DFT results

Task: estimate the r2SCAN-D4//PBE0-D3(BJ) result for the gas-phase reaction P(vinyl)3 → P(vinyl)2 + vinyl (remark: not checked against measurements).
Answer: enthalpy of bond dissociation at 298 K 273.6 kJ mol⁻¹

Q: What does LDA on r2SCAN+rVV10 geometries give for a shorted capacitor of wurtzite AlN (0001) between SrO-ended SrMoO3(001) electrodes (8 cation planes thick, cubic perovskite SrMoO3 strained to fit the film, single domain) (remark: not checked against measurements; an electrode reconstructed; an interface reacted; sensitive to spin)?
A: The E_z in the film (+z along the out-of-plane polarization) is -19.1 MV/cm.

Q: What does transition-state theory on HSE06-D3(BJ)//r2SCAN+rVV10 give for the reaction O-H* + InCp → O-In* + CpH (InCp = (cyclopentadienyl)indium) at a full inhibitor layer of (dimethylamino)trimethylsilane (bound by SiMe3(NMe2) + H* → SiC3H9* + C2H7N; 2.8 per nm²), less one molecule per cell, on amorphous SiO2 with 4.1 OH per nm² (1.45 nm² cell, gas at 10 Pa) (remark: not checked against measurements; one patch of a glass that a learned potential made; the slab has a lower form; with estimated vibrations)?
A: The log10(r_net / s⁻¹) per site at 150 °C, competing reactions neglected is -1.8, the log10(r_net / s⁻¹) per site at 250 °C, competing reactions neglected is -1.4 and the log10(r_net / s⁻¹) per site at 350 °C, competing reactions neglected is -1.0.

Task: estimate the r2SCAN ΔSCF result for a Ga atom (with a share of the trapped electrons; neighbours O at 1.82, 1.86 and 1.90 Å; nearest metal In at 2.60 Å; 4.5 Å from the defect) at interstitial H (charge -1; as a hydroxyl; nearest metals Ga at 2.5 Å, In at 2.6 Å, In at 2.8 Å, In at 2.9 Å and In at 3.0 Å) in amorphous InGaO_x (In/Ga = 1/1) (remark: not checked against measurements; a learned potential made the glass; metals trap two of the electrons, and in HSE06 such forms are almost never as stable as charge +1; includes a lasting rearrangement of the glass; without the cell's charged background, about 0.2 eV higher per unit of positive charge).
Answer: ΔE_B(Ga 2p) with respect to the pristine-film Ga average -0.78 eV

Task: estimate the rev-vdW-DF2 result for the surface reaction N(CH3)2_ads → CH3NCH2_ads + H_ads on single-crystal Mo(111) (remark: not checked against measurements).
Answer: ΔE of reaction with adsorbates at infinite separation -0.30 eV

Q: What does optB88-vdW//rev-vdW-DF2 give for the decomposition of adsorbed SiHOCH(CH2N(CH3)2)(CH3) to adsorbed dmap and SiH on Ni-terminated δ-phase Ni2Si(100) (lattice parameters b < a < c) (dmap: 1-dimethylamino-2-propoxide) (remark: the same calculation in rev-vdW-DF2 missed its lab check)?
A: The E_a from the adsorbed reactant is 1.03 eV.

Q: What does LAK on r2SCAN geometries give for a Zn atom (bonded to 4 O at 1.90 to 2.08 Å) in amorphous GaZnO_x (Ga/Zn = 1/1) (defect-free, quenched sample 2) (remark: such values missed their lab check; a learned potential made the glass; the sign means little, as η is near 1)?
A: The ⁶⁷Zn NMR quadrupolar coupling parameter C_Q is -24.0 MHz.

Task: estimate the PBEsol on rescaled r2SCAN geometries result for brittle cleavage along a (111) sheet of Ge solutes occupying Al lattice sites in Al [Fm-3m] (3.63 Ge per nm² or 1 per 4 primitive cells of the plane, neutral cell, cut between atomic planes 2.30 Å apart) (remark: not checked against measurements).
Answer: change in work of separation per Ge solute atom vs. the undoped crystal, without surface relaxation -0.30 eV, peak cohesive stress in unrelaxed cleavage, approximated by the stress at r2SCAN's peak-stress opening 11.0 GPa and relative change in cohesive strength vs. the pure crystal (estimated at the r2SCAN peak-stress separation) -9.4 %

Task: estimate the r2SCAN-D4/SMD//B3LYP-D4 result for Ge–Sn oxidation by H2O2(aq) in GeSn modeled as the GeH2(OH)-SnH3 cluster (3 further explicit waters, etchant at 1 mol/L, one-step oxidation) (remark: this method missed its lab check; B3LYP-D4 and ωB97M-V disagree, so the saddle may be misplaced).
Answer: Gibbs free energy barrier at 25 °C (largest rise from the reactants or any preceding minimum) 81.5 kJ mol⁻¹ and common logarithm of the transition-state theory (TST) rate per bond per second in 1 molar etchant at 25 °C -1.5

Q: What does r2SCAN give for an O atom (bonded to 3 Ga at 1.85 to 1.97 Å) in amorphous InGaO_x (In/Ga = 1/5) (defect-free, quenched sample 2) (remark: such values missed their lab check; a learned potential made the glass)?
A: The C_Q(¹⁷O) is 7.40 MHz and the quadrupolar asymmetry is 0.16.

Task: estimate the r2SCAN with HSE06 band edges result for interstitial P in B4C [Cm] (remark: a lower state may be missing; such peaks were too low in GaN).
Answer: peak photon energy emitted if hole capture by the -1 charge state is radiative 1.89 eV

Q: What does a collision-limit estimate on PBE0-D3(BJ) with Lindemann falloff give for the gas-phase reaction SiBrCl3 → SiCl3 + Br (remark: not checked against measurements)?
A: The upper bound on the rate constant as log10(k/s⁻¹), 300 °C, 100 Pa N2 is -17.6.

Task: estimate the ωB97M-V//PBE0-D3(BJ) result for the gas-phase reaction Al(mmp)3 → Al(mmp)2 + mmp (mmp: 1-methoxy-2-methyl-2-propoxo) (remark: not checked against measurements).
Answer: enthalpy of bond dissociation at 298 K 538.1 kJ mol⁻¹, Gibbs free energy of reaction at 298 K and 1 bar 473 kJ mol⁻¹, Gibbs free energy of reaction at 500 K and 1 bar 427 kJ mol⁻¹ and Gibbs free energy of reaction at 700 K and 1 bar 380 kJ mol⁻¹

Task: estimate the LAK result for LaAg3Al2 [P6/mmm] (r2SCAN structure).
Answer: ballistic-limit conductance per cross-sectional area, current crossing the (0001) plane 0.541 ×10¹⁵ S/m², ballistic-limit conductance per cross-sectional area, current crossing the (10-10) plane 0.448 ×10¹⁵ S/m², ballistic-limit conductance per cross-sectional area, current crossing the (11-20) plane 0.459 ×10¹⁵ S/m² and ballistic-limit conductance per cross-sectional area, current crossing the (10-11) plane 0.556 ×10¹⁵ S/m²

Q: What does LAK on r2SCAN geometries give for a Zn atom (bonded to 3 O; 2.57 Å from the defect) at an O vacancy (charge 0; the missing O was bonded to 2 In and 2 Zn; nearest metals In at 1.8 Å, In at 2.2 Å, Zn at 2.5 Å and Zn at 2.6 Å) in amorphous InGaZnO4 of low density (5.24 g/cm³) (remark: such values missed their lab check; a learned potential made the glass)?
A: The ⁶⁷Zn NMR quadrupolar coupling parameter C_Q is 46.6 MHz.

Q: What does r2SCAN+rVV10 give for beryllium-doped wurtzite ZnO (25% of cation sites) ((0001) film at +2% biaxial strain, one quasi-random Zn36Be12O48 cell, single domain) (remark: not checked against measurements)?
A: The elastic stiffness constant C11 is 230 GPa, the elastic stiffness constant C12 is 118 GPa, the elastic stiffness constant C13 is 110 GPa, the elastic stiffness constant C33 is 218 GPa and the elastic stiffness constant C44 is 56 GPa.